DFT results

When interstitial H near the interface of monoclinic HfO2(001) on amorphous SiO2 (6.3 Å into the amorphous SiO2 from interface 1, bonded to 1 O at charge +1, bonded to 1 Si at charge -1) is calculated with HISS (remark: one site in one model; its depth differs with its charge; the same calculation in HSE06 missed its lab check), the transition level above valence band of monoclinic HfO2 (+1/-1) is 4.64 eV.